Calculated properties

zinc aluminum selenide Zn₃Al₂Se₆ (R3) by DFT-r2SCAN => directional harmonic mean hole mass ⟨1/mh*⟩⁻¹ 0.905 m_e